DFT results

C14H26CdN2O14S2 (P-1) was studied in r2SCAN+rVV10, where its ΔE(VB1–VB2) equals 0.35 eV.
Within r2SCAN+U, AlCrSbO6 (P42nm) is found to have an incompressibility of 235 GPa.
Within r2SCAN+rVV10, AgBi3 (Imm2) is found to have an average QTAIM atomic volume of Ag of 21.1 Å3 and an average QTAIM atomic volume of Bi of 31.3 Å3.
Na3Lu(CO3)3 (Ama2) was studied in r2SCAN shifted to the HSE06 gap, where its photon energy hν at the 1 per micron onset of direct absorption equals 7.40 eV, its computed absorption onset energy minus bandgap equals 0.47 eV, its photon energy hν at the 10 per micron onset of direct absorption equals 7.89 eV, its α_direct at λ = 589 nm equals 0.00 per μm and its ideal solar conversion efficiency of a 0.5 micron thick PV cell without phonon-assisted absorption equals 0.0 %.
BaRu2AsP (I4mm) was studied in r²SCAN, where its shear modulus equals 46.8 GPa, its elastic modulus equals 120 GPa, its Poisson coefficient equals 0.28, its D_calc equals 7.15 g cm⁻³, its bulk modulus B equals 84.8 GPa and its elastic anisotropy index Aᵁ equals 1.2.
Mn2Zn11 (I-43m) was studied in r²SCAN, where its closest Mn–Zn contact distance equals 2.61 Å and its nearest-neighbour Zn–Zn distance equals 2.62 Å.
Zr3AgO (Cmcm) was studied in r²SCAN (remark: metallic, and in good metals electrons carry most of the heat), where its B/G equals 2.25, its speed of longitudinal sound waves equals 5.51 km s⁻¹, its speed of sound (transverse waves) equals 2.91 km s⁻¹, its Debye velocity equals 3.26 km s⁻¹, its Debye temperature θ_D equals 373 K and its minimal lattice thermal conductivity (k_min) equals 0.93 W m-1 K-1.
Rb3PuV2O8 (P-3m1) was studied in r2SCAN+U, where its electric field gradient V_zz at V equals -2.21 ×10²¹ V/m², its EFG asymmetry parameter η at the V site equals 0.08, its magnitude of the V quadrupole coupling constant equals 2.78 MHz and its highest ν_NQR(V) equals 0.595 MHz.
CaFeIr (Imma) was studied in r²SCAN, where its Drude plasma frequency equals 3.16 eV, its root-mean-square Fermi velocity equals 3.19 ×10⁵ m/s, its ρλ equals 16.9 ×10⁻¹⁶ Ω m², its ω_p,min equals 3.06 eV, its max. plasma freq. equals 3.34 eV and its resistivity–mean free path product along the best axis equals 15.4 ×10⁻¹⁶ Ω m².
Sr3Pt4Zn7 (C2/m) was studied in r²SCAN, where its electronic density of states N(E_F) with SO coupling equals 0.42 per eV per atom.
Within r2SCAN+rVV10, CHAgO2 (Pccn) is found to have a hole mass along the b-axis of 2.1 m_e, a hole effective mass along c of 2.2 m_e and a m_h* along a of 2.9 m_e.
AuSbAs2 (C2/m) was studied in r²SCAN, where its electronic density of states N(E_F) with SO coupling equals 0.28 per eV per atom.
Within HSE06, Pt2Te (P63/mmc) is found to have a computed E_g^SOC of 0.00 eV.
RhPtZnAl (P4mm) was studied in r²SCAN, where its real permittivity ε′ at 633 nm equals -2.9 and its imaginary part of the dielectric function at 633 nm equals 15.
Within r2SCAN with spin–orbit coupling, C3H4N6O4 (Pna21) is found to have a spin-splitting energy ΔE (VB) of 0.00 meV and a magnitude of the conduction-band spin splitting of 0.00 meV.
TaV2Se4S2 (P3m1) was studied in r2SCAN+rVV10, where its mean Bader charge on tantalum atoms equals 1.86 e, its mean Bader charge on vanadium atoms equals 1.36 e, its mean Bader charge on selenium atoms equals -0.67 e and its mean Bader charge on sulfur atoms equals -0.94 e.
Within r2SCAN+rVV10, Na4Sc3AlTe8 (R-3m) is found to have a mean Bader charge on sodium atoms of 0.85 e, a mean Bader charge on scandium atoms of 1.71 e, a mean Bader charge on aluminum atoms of 1.91 e and a mean Bader charge on tellurium atoms of -1.31 e.
Within r²SCAN, Sc3Hf3FeAs2 (P-62m) is found to have a per-atom electron population of the occupied Sc(3d) states of 1.8, a centre of gravity of the occupied Sc 3d states with respect to the Fermi energy of -1.69 eV, a per-atom electron population of the occupied Hf(5d) states of 3.1, a centre of gravity of the occupied Hf 5d states with respect to the Fermi energy of -1.90 eV, a per-atom electron population of the occupied Fe(3d) states of 6.8 and a centre of gravity of the occupied Fe 3d states with respect to the Fermi energy of -2.41 eV.
Ti2FeAs (P21/m) was studied in r²SCAN, where its formation energy equals -0.54 eV per atom.
Within r2SCAN+rVV10, Sr4As2Te (Fd-3m) is found to have a first-order pressure coefficient of the electronic gap of 13.0 meV/GPa, a computed band-gap deformation potential dE_g/d ln V of -0.40 eV, a computed a_V (lowest direct gap) of -0.47 eV and a bulk modulus B of 30.7 GPa.
Within r²SCAN, ordered Sc3CSe1.5S0.5 (C2/m) is found to have a per-atom electron population of the occupied S(3p) states of 4.8 and a centre of gravity of the occupied S 3p states with respect to the Fermi energy of -5.48 eV.
CsNa2SbBr6 (R3) was studied in r2SCAN+rVV10, where its electric field gradient V_zz at Cs equals 5.33 ×10²¹ V/m², its EFG asymmetry parameter η at the Cs site equals 0.00, its magnitude of the Cs quadrupole coupling constant equals 0.442 MHz, its highest ν_NQR(Cs) equals 0.095 MHz, its electric field gradient V_zz at Sb equals -2.71 ×10²¹ V/m² and its EFG asymmetry parameter η at the Sb site equals 0.00.
Within r²SCAN, MgHfTi (Cmcm) is found to have a R(450 nm) of 58 %, a R(550 nm) of 63 %, a R(633 nm) of 64 % and a R(650 nm) of 63 %.
La2AgAu6 (P-3m1) was studied in r²SCAN, where its Drude plasma frequency equals 4.40 eV, its root-mean-square Fermi velocity equals 6.12 ×10⁵ m/s, its ρλ equals 16.7 ×10⁻¹⁶ Ω m², its ω_p,min equals 3.84 eV, its max. plasma freq. equals 4.65 eV and its resistivity–mean free path product along the best axis equals 15.4 ×10⁻¹⁶ Ω m².